DFT results

Zr4C2S (No. 166) by DFT (r2SCAN) -> states at the Fermi level per eV per atom of its element (Zr 4d) 0.51, states at the Fermi level per eV per atom of its element (C 2p) 0.087, states at the Fermi level per eV per atom of its element (S 3p) 0.036
Na3Cr2TiSe6 (No. 12) by DFT (r2SCAN) -> electron effective mass 1.40 electron masses
NbNi2Te2Se (No. 11) by r2SCAN+rVV10 -> resistivity times mean free path along worst axis 283 ×10⁻¹⁶ Ω m²
Cs3Na2CeBr9 (P-3m1) by r2SCAN+rVV10 -> volume 36.1 Å³ per atom
CaNd2S2F4 (No. 139) by DFT (r2SCAN) -> nearest neighbours (Ca–F) 2.37 Å, nearest neighbours (Nd–F) 2.53 Å, nearest neighbours (Nd–S) 2.90 Å
YMgAu4Zn2 (No. 166) by DFT (r2SCAN) -> formation energy -0.55 eV per atom
CaEu(CN2)Cl2 (Cm) by DFT (r2SCAN) -> mean Bader basin volume (Ca) 13.3 Å³, mean Bader basin volume (Eu) 19.6 Å³, mean Bader basin volume (C) 6.2 Å³, mean Bader basin volume (N) 17.4 Å³, mean Bader basin volume (Cl) 30.7 Å³
Pd2CuZn6 (No. 191) by DFT (r2SCAN) -> field gradient Vzz (Pd) -8.01 ×10²¹ V/m², field gradient's asymmetry (Pd) 0.00, quadrupole coupling size (Pd) 128 MHz, highest NQR line (Pd) 38.3 MHz, field gradient Vzz (Cu) -1.25 ×10²¹ V/m², field gradient's asymmetry (Cu) 0.00